wurtzite ZnO (space group P63mc), Ag on Zn's site next to Mg on Zn's site, charge -1, atom: Ag with 4 O at 2.28 to 2.30 Å, part of the defect by HSE06 ΔSCF on r2SCAN geometries (remark: such values missed their lab check, which had only other elements) => core-level Ag 3d binding-energy shift (relative to Ag on Zn's site at charge -1) 0.05 eV